DFT results

Ag2ZnSnO4 (C2/m), (010) surface, 6.4 Å film
functional: GGA-PBE
valence band maximum below the vacuum level: 5.4 eV

orthorhombic Mo3ReS8 (Pmm2, no. 25), neutral Mo vacancy (V_{Mo}) (site 3 of 3), 24-atom cell
functional: r2SCAN+D3(BJ)
average DOS within approximately ±0.4 eV of the Fermi level: 0.587 states/eV per atom

(100) orthorhombic K2PbPCl surface (Cmmm, no. 65), 6.5 Å film
functional: DFT-LDA
vacuum work function: 2.4 eV

monoclinic NbMoGe2Si2 (Pm, no. 6), substitutional In impurity at the Ge site (In_{Ge}) (next to 1 Ge, 4 Mo, 1 Nb and 4 Si), 25% In
functional: AM05
average DOS within approximately ±0.4 eV of the Fermi level: 0.500 states/eV per atom